Formula  Symmetry  Functional  Surface energy γ [J/m^2]
monoclinic BeSiAsP (20-1) surface  No. 9  r2SCAN+rVV10  1.25
monoclinic MgSiAsP (110) surface  No. 9  r²SCAN  0.99